First-principles data

SnW3Se5Te3 (space group Pm, no. 6), -4.5% uniaxial strain along [010]
functional: DFT (r2SCAN)
density of states within about 0.4 eV of the Fermi level: 0.244 states/eV per atom